Calculated properties

[GFN1-xTB (tight binding)] InGaPAs (R3m, #160), +0.75% biaxial strain in the (0001) plane: energy difference ΔE with respect to the unstrained lattice = 0.972 meV atom⁻¹, ⟨σ_∥⟩ (tension positive) = 0.845 GPa
[PET-OMat-S+D3(BJ) (machine-learned potential)] Sc3Ga2N5 (I4/mmm), +2.4% biaxial strain in the (001) plane: energy difference ΔE with respect to the unstrained lattice = 13.36 meV atom⁻¹, ⟨σ_∥⟩ (tension positive) = 7.848 GPa